Calculated properties

| Compound | Space group | System | Functional | Remark | Result |
|---|---|---|---|---|---|
| Ga2SeS | P-3m1 | - | PET-MAD-S 1.6+D3(BJ) (machine-learned potential) | - | elastic stiffness constant C44 10.10 GPa; Poisson's ratio from the Hill-averaged bulk and shear moduli 0.255 |
| Pb3Ti2SnO9 | Cm | - | revPBE | doubtful: it includes the strain energy of another functional's geometry | ΔE_f -1.81 eV per atom |
| Ti2RuFeO6 | R3 | at 3 GPa | PW91 | - | calculated E_gap 0.60 eV |
| GeSb2STe3 | - | 2D sheet | HSE06 | doubtful | VBM depth below vacuum 4.58 eV |
| W4Mo3N7 | P-6m2 | P-6m2 site ordering, fraction of unlike pairs = 7% | PET-OMat-S (machine-learned potential) | - | volume per atom 10.3 A^3/atom |
| CdSnO3 | R32 | +2% biaxial strain in the (11-20) plane | MACE-MPA-0 (machine-learned potential) | - | volume per atom 13.6 A^3/atom |
| CuTlO2 | P4/mmm | at 12 GPa, starting from the P4/mmm structure | PBE+D4+U | - | mean magnitude of the group velocity on the Fermi surface 5.778 10⁵ m/s |
| CsHClF | Ima2 | - | HSE06@PBE | - | calculated E_gap 6.64 eV |
| Cd3Ga8 | Immm | - | PBEsol | doubtful: it relaxed to a cell whose proportions differ from the given one's by over 8% | volume per atom 19.8 A^3/atom |
| SnSi4C5 | Imm2 | +1% biaxial strain in the (001) plane | PBEsol | without LO-TO splitting | highest optical phonon frequency at Γ 847 1/cm |
| Y3Sc4GaN8 | Pmmm | +1% strain applied along the [100] axis | PET-MAD-S 1.6 (machine-learned potential) | - | energy relative to the unstrained structure 1.195 meV atom⁻¹; uniaxial stress σ (positive in tension) 3.043 GPa |
| Ca2ZrSnO6 | P4/mmm | on the lattice of Pb2ZrSnO6 | PBE0@PBE | - | calculated minimum direct energy gap 4.905 eV |